Calculated properties

Formula & Symmetry & Functional & Calculated Eg [eV] \\
\hline
Co4 Cr2 O16 Sc3 V3 & P21 & HSE & 2.8 \\